DFT results

Within PET-OMat-S (machine-learned potential), Y2CoNiSn [Pm] is found to have a mixing energy relative to Y2Ni2Sn and Y2Co2Sn in the Cmmm structure of 25.61 meV/atom.